Calculated properties

Task: estimate the r²SCAN on r²SCAN+rVV10 geometries result for a Cl atom (in Cl2Si; bonded to Si; one of 2 alike) of reacted SiCl2 (turned into CH3Cl2Si (with CH3 from the slab, on Si)) on α-cristobalite SiO2(101) with 2.4 OSiMe3 and 2.4 OH per nm² (coverage 0.61 per nm²) (remark: one of several forms of this termination; other products may be lower).
Answer: ground-state Bader charge of Cl -0.75 e, Q_Bader of Cl (final state, incl. core-hole charge) -0.01 e and gain in QTAIM electron population of the adsorbate due to the core hole (exaggerates the charge transfer) 0.43

Q: What does r²SCAN on r²SCAN+rVV10 geometries give for a Cl atom (bonded to Si, and to Mo of the surface; one of 2 alike) of intact adsorbed SiMeCl3 on bare Mo(110) (coverage 0.89 per nm²) (remark: at best metastable, as a reacted form is lower)?
A: The ground-state Bader charge of Cl is -0.78 e, the Q_Bader of Cl (final state, incl. core-hole charge) is -0.17 e and the gain in QTAIM electron population of the adsorbate due to the core hole (exaggerates the charge transfer) is 0.49.

Task: estimate the r²SCAN on r²SCAN+rVV10 geometries result for a Cl atom (bonded to Hf, and to Hf of the surface) of intact adsorbed HfCl4 on hydroxylated (1̄11) surface of monoclinic HfO₂ (2.3 terminal OH/nm², 2.3 bridging OH/nm², 2.3 H₂O/nm²) (coverage 0.76 per nm²) (remark: a bond of the surface opens).
Answer: ground-state Bader charge of Cl -0.69 e, Q_Bader of Cl (final state, incl. core-hole charge) 0.01 e and gain in QTAIM electron population of the adsorbate due to the core hole (exaggerates the charge transfer) 0.19

Q: What does r²SCAN on r²SCAN+rVV10 geometries give for a Cl atom (bonded to Si, and to Ir of the surface) of intact adsorbed SiMeCl3 on 0.25 ML O(fcc)/Ir(111)-(2×2) (coverage 0.98 per nm²) (remark: at best metastable, as a reacted form is lower)?
A: The ground-state Bader charge of Cl is -0.68 e, the Q_Bader of Cl (final state, incl. core-hole charge) is -0.07 e and the gain in QTAIM electron population of the adsorbate due to the core hole (exaggerates the charge transfer) is 0.35.

Q: What does r²SCAN on r²SCAN+rVV10 geometries give for a Cl atom (in BCl2; bonded to B, and to W of the surface) of the adsorbed product of the step BCl3 → BCl2* + Cl* on bare (110)-oriented tungsten surface (coverage 0.88 per nm²) (remark: the product may have lower forms)?
A: The ground-state Bader charge of Cl is -0.69 e, the Q_Bader of Cl (final state, incl. core-hole charge) is -0.10 e and the gain in QTAIM electron population of the adsorbate due to the core hole (exaggerates the charge transfer) is 0.70.

Task: estimate the r²SCAN on r²SCAN+rVV10 geometries result for a Cl atom (in BCl2; bonded to B; one of 2 alike) of reacted BCl3 (split into BCl2 (on O) and Cl (on Al)) on hydroxylated α-Al₂O₃(0001) (5.1 terminal OH/nm², 5.1 bridging OH/nm²) (coverage 0.73 per nm²) (remark: other products may be lower).
Answer: ground-state Bader charge of Cl -0.72 e, Q_Bader of Cl (final state, incl. core-hole charge) 0.06 e, gain in QTAIM electron population of the adsorbate due to the core hole (exaggerates the charge transfer) 0.14 and CLS_max − CLS_min for Cl 2p3/2 over like atoms (initial state) 0.07 eV

Task: estimate the r²SCAN on r²SCAN+rVV10 geometries result for a Cl atom (in Cl3W; bonded to W, and to 3 Ta of the surface; one of 3 alike) of the adsorbed product of the step WCl4* → WCl3* + Cl* (earlier: WCl5 dissociates at its bond to Cl) on bare Ta(110) (coverage 0.81 per nm²) (remark: the product may have lower forms).
Answer: ground-state Bader charge of Cl -0.72 e, Q_Bader of Cl (final state, incl. core-hole charge) -0.20 e, gain in QTAIM electron population of the adsorbate due to the core hole (exaggerates the charge transfer) 0.64 and CLS_max − CLS_min for Cl 2p3/2 over like atoms (initial state) 0.32 eV

Task: estimate the r²SCAN on r²SCAN+rVV10 geometries result for a Cl atom (in Cl2HSi; bonded to Si, and to Ga of the surface) of reacted SiHCl3 (split into Cl2HSi (on Ga and O) and Cl (on Ga)) on bare (010) β-Ga₂O₃ (coverage 0.73 per nm²) (remark: the surface is metastable, as it has a lower form; other products may be lower).
Answer: ground-state Bader charge of Cl -0.72 e, Q_Bader of Cl (final state, incl. core-hole charge) 0.00 e and gain in QTAIM electron population of the adsorbate due to the core hole (exaggerates the charge transfer) 0.19

Task: estimate the r²SCAN on r²SCAN+rVV10 geometries result for a Cl atom (bonded to Al; accepting 2 H bonds from O) of intact adsorbed AlMe2Cl on non-crystalline Si₂N₂O with 1.7 NH₂, 3.4 OH and 3.4 NH terminations per nm² (coverage 0.85 per nm²) (remark: one small patch, and a learned potential made the glass; the surface is metastable, as it has a lower form).
Answer: ground-state Bader charge of Cl -0.81 e, Q_Bader of Cl (final state, incl. core-hole charge) 0.00 e and gain in QTAIM electron population of the adsorbate due to the core hole (exaggerates the charge transfer) 0.11

Task: estimate the r²SCAN on r²SCAN+rVV10 geometries result for a Cl atom (bonded to Ta; Cl-Ta 2.31 Å; one of 2 alike) of intact adsorbed TaCl5 on ZrO₂(1̄11) (monoclinic, clean surface) (coverage 0.75 per nm²).
Answer: ground-state Bader charge of Cl -0.53 e, Q_Bader of Cl (final state, incl. core-hole charge) 0.09 e, gain in QTAIM electron population of the adsorbate due to the core hole (exaggerates the charge transfer) 0.17 and CLS_max − CLS_min for Cl 2p3/2 over like atoms (initial state) 0.18 eV

Task: estimate the r²SCAN on r²SCAN+rVV10 geometries result for a Cl atom (in Cl2Hf; bonded to Hf, and to Ta of the surface; one of 2 alike) of reacted HfCl4 (split into Cl2Hf (on Ta) and 2 × Cl (on Ta)) on bare θ-TaN(0001), ending in Ta (coverage 1.12 per nm²) (remark: the surface is metastable, as it has a lower form; other products may be lower).
Answer: ground-state Bader charge of Cl -0.70 e, Q_Bader of Cl (final state, incl. core-hole charge) -0.08 e, gain in QTAIM electron population of the adsorbate due to the core hole (exaggerates the charge transfer) 0.69 and CLS_max − CLS_min for Cl 2p3/2 over like atoms (initial state) 0.09 eV

Q: What does r²SCAN on r²SCAN+rVV10 geometries give for a Cl atom (in Cl3Si; bonded to Si; Cl-Si 2.09 Å; one of 2 alike) of the adsorbed product of the step N-H* + SiCl4 → N-SiCl3* + HCl on AlN(10-10), with one NH2 on each top Al and one H on each top N (coverage 1.08 per nm²) (remark: the product may have lower forms)?
A: The ground-state Bader charge of Cl is -0.76 e, the Q_Bader of Cl (final state, incl. core-hole charge) is 0.02 e, the gain in QTAIM electron population of the adsorbate due to the core hole (exaggerates the charge transfer) is 0.17 and the CLS_max − CLS_min for Cl 2p3/2 over like atoms (initial state) is 0.34 eV.

Task: estimate the r²SCAN on r²SCAN+rVV10 geometries result for a Cl atom (bonded to 2 In of the surface) of reacted SiH2Cl2 (split into ClH2Si (on O) and Cl (on In)) on bare (111) slab of bixbyite-phase In₂O₃ (coverage 0.56 per nm²) (remark: other products may be lower).
Answer: ground-state Bader charge of Cl -0.67 e, Q_Bader of Cl (final state, incl. core-hole charge) 0.03 e and gain in QTAIM electron population of the adsorbate due to the core hole (exaggerates the charge transfer) 0.28

Q: What does r²SCAN on r²SCAN+rVV10 geometries give for a Cl atom (bonded to Ti of the surface; one of 2 alike) of reacted MoCl5 (split into Cl3Mo (on Si and Ti) and 2 × Cl (on Ti)) on bare C54-phase TiSi₂(001) (coverage 0.64 per nm²) (remark: the thin slab distorts; the surface is metastable, as it has a lower form; may be in another magnetic state; other products may be lower)?
A: The ground-state Bader charge of Cl is -0.61 e, the Q_Bader of Cl (final state, incl. core-hole charge) is 0.00 e, the gain in QTAIM electron population of the adsorbate due to the core hole (exaggerates the charge transfer) is 0.51 and the CLS_max − CLS_min for Cl 2p3/2 over like atoms (initial state) is 0.05 eV.

Q: What does r²SCAN on r²SCAN+rVV10 geometries give for a Cl atom (in Cl4Ta; bonded to Ta, and to Co of the surface; one of 2 alike) of the adsorbed product of the step TaCl5 → TaCl4* + Cl* on bare (0001)-oriented cobalt surface (coverage 1.19 per nm²) (remark: the product may have lower forms)?
A: The ground-state Bader charge of Cl is -0.58 e, the Q_Bader of Cl (final state, incl. core-hole charge) is -0.02 e and the gain in QTAIM electron population of the adsorbate due to the core hole (exaggerates the charge transfer) is 0.72.

Q: What does r²SCAN on r²SCAN+rVV10 geometries give for a Cl atom (bonded to Ta, and to Al of the surface; Cl-Ta 2.50 Å, Cl-surface Al 2.32 Å; one of 2 alike) of intact adsorbed TaCl5 on bare (111)-oriented aluminum surface (coverage 0.91 per nm²)?
A: The ground-state Bader charge of Cl is -0.75 e, the Q_Bader of Cl (final state, incl. core-hole charge) is -0.11 e and the gain in QTAIM electron population of the adsorbate due to the core hole (exaggerates the charge transfer) is 0.66.

Q: What does r2SCAN meta-GGA give for an excess chlorine atom in a-W₂N (in one cell, at the most stable site, with nearby atoms W 2.33, W 2.43, W 2.54, W 2.54, W 2.55 Å away) (remark: a most stable site has a host atom moved to another place, and a lower one may have been missed; a learned potential made the glass)?
A: The partial charge on chlorine from Bader analysis is -0.74 e, the approximate partial volume of Cl is 11.8 Å^3 and the maximum host-atom displacement (N atom) is 3.61 angstrom.

Q: What does r2SCAN meta-GGA give for Clᵢ migration in IrSi (iridium monosilicide) [Pnma] (at the highest saddle for diffusion in three dimensions, Cl next to 2 Si and 2 Ir, host Si displaced off the lattice sites)?
A: The q_Bader(Cl) is -0.77 e and the V_Bader(Cl) is 14.1 Å^3.

Task: estimate the r²SCAN on r²SCAN+rVV10 geometries result for a Cl atom (bonded to Si of the surface; one of 2 alike) of reacted Cl2 (split into 2 × Cl (on Si)) on Si(110), with one H on each top Si atom (coverage 0.80 per nm²) (remark: other products may be lower).
Answer: ground-state Bader charge of Cl -0.74 e, Q_Bader of Cl (final state, incl. core-hole charge) 0.00 e, gain in QTAIM electron population of the adsorbate due to the core hole (exaggerates the charge transfer) 0.22 and CLS_max − CLS_min for Cl 2p3/2 over like atoms (initial state) 0.16 eV

Task: estimate the r²SCAN on r²SCAN+rVV10 geometries result for a Cl atom (no bond to the surface; accepting 3 H bonds from O) of reacted SiMe3Cl (split into C3H9Si (on O) and Cl (with no bond to the surface)) on amorphous Ta2O5 with 4.7 OH per nm² (coverage 0.79 per nm²) (remark: one small patch, and a learned potential made the glass; the surface is metastable, as it has a lower form; other products may be lower).
Answer: ground-state Bader charge of Cl -0.73 e, Q_Bader of Cl (final state, incl. core-hole charge) 0.05 e and gain in QTAIM electron population of the adsorbate due to the core hole (exaggerates the charge transfer) 0.21

Task: estimate the r2SCAN meta-GGA result for an excess chlorine atom in a-Ru₇₂B₂₈ (in one cell, at the most stable site, with nearby atoms Ru 2.32, Ru 2.40, Ru 2.41, Ru 2.49, Ru 2.91, Ru 2.92, Ru 2.93 Å away) (remark: a most stable site has a host atom moved to another place, and a lower one may have been missed; a learned potential made the glass).
Answer: partial charge on chlorine from Bader analysis -0.47 e, approximate partial volume of Cl 18.3 Å^3 and maximum host-atom displacement (Ru atom) 2.88 angstrom

Task: estimate the r²SCAN on r²SCAN+rVV10 geometries result for a Cl atom (bonded to Zn of the surface) of reacted SiH2Cl2 (split into ClH2Si (on O) and Cl (on Zn)) on hydroxylated wz-ZnO(0001) (5.6 μ-OH nm⁻²) (coverage 0.92 per nm²) (remark: the slab has an unscreened polarization field; other products may be lower).
Answer: ground-state Bader charge of Cl -0.69 e, Q_Bader of Cl (final state, incl. core-hole charge) 0.01 e and gain in QTAIM electron population of the adsorbate due to the core hole (exaggerates the charge transfer) 0.27